1. ordered Hg0.5Zn0.5Se0.75Te0.25 in R3m, #160, neutral missing zinc atom (v_Zn) (site 2 of 2), periodic cell with 32 atoms: r²SCAN average displacement of first-nearest-neighbor atoms away from the defect site -0.050 Å, largest host-atom relaxation distance 0.246 Å
2. Zr3InB in Pm-3m, #221, neutral missing boron atom (v_B), 35 atoms per supercell, pure elements as reference: BEEF-vdW (remark: doubtful: it includes the strain energy of another functional's geometry) ΔEf 1.49 eV
3. CaLa9Y2 in P4/mmm, #123, neutral antisite calcium on the lanthanum sublattice (Ca_La) (site 1 of 4), periodic cell with 24 atoms: r2SCAN+SOC DOS near EF (about ±0.4 eV) 1.427 states/eV per atom
4. Nb4WC2N3 in P3m1: HSE03 DOS near EF (about ±0.4 eV) 0.259 states/eV per atom
5. Sr2MgAg(110) surface in P4/mmm, #123, 11.1 Å thick film: GGA-PBEsol work function Φ 2.68 eV
6. MnPd2Ga in I4/mmm: GGA-PBEsol V/N 14.1 Å³ per atom
7. MoCr8, (101) film, about 8 Å thick ({310} on the underlying cubic axes): HLE17 DOS near EF (about ±0.2 eV) 1.244 states/eV per atom
8. TmCo2Ge2(100) surface in I4/mmm, #139, 3.9 Å thick film: r²SCAN (remark: doubtful: the cell isn't fully relaxed) net spin moment 0.82 μB per atom
9. AgBiF5 in C2/c, #15, mercury atom occupying a silver lattice site (Hg_Ag), sublattice concentration 1/4: GGA-PBEsol lattice parameter a 9.305 Å, unit-cell parameter b 7.618 Å, c lattice constant 7.606 Å, average bond length at the dopant site (4 nearest neighbors) 2.216 Å, relative change in mean atomic volume 1.467 %
10. CdHg2S3(010) surface in Cc, #9, 18.6 Å thick film: GGA-PBEsol surface formation energy 0.33 J/m2
11. ordered Cs0.5K0.5MgAs in P4mm, #99: GGA-PBEsol directional harmonic mean hole mass ⟨1/mh*⟩⁻¹ 0.589 mₑ, Hill-averaged shear modulus GH 14.97 GPa, E_Hill 36.52 GPa, elastic constant C11 62.39 GPa, elastic constant C12 7.22 GPa, elastic constant C13 12.45 GPa
12. RaGa2Br6 in R3, sheet, 1 layer: rev-vdW-DF2 (remark: doubtful: it includes the strain energy of another functional's geometry) formation energy per atom -1.39 eV atom⁻¹